Computed values

crystal & symmetry & system & theory & remark & result \\
\hline
W$_{3}$Ru$_{3}$AlSi$_{2}$ & P$\bar{6}$2m & at 2 GPa & LAK & - & DOS at the Fermi level 0.658 states/eV per atom \\
Co$_{2}$PtNiSi$_{4}$ & Pm & - & GFN1-xTB (tight binding) & doubtful: it relaxed to a cell whose proportions differ from the given one's by over 8% & mean atomic volume 13.7 Å³ per atom \\
MnP-type NiSi & - & under biaxial strain of -1.6% in the (010) plane & DFT-PBE & - & DOS within ~0.2 eV of E$_{F}$ 0.240 states/eV per atom \\
Hf$_{3}$C$_{2}$N & C2/m & under biaxial strain of +1.5% in the (010) plane & PET-OMAD-S (machine-learned potential) & - & mean atomic volume 12.2 Å³ per atom \\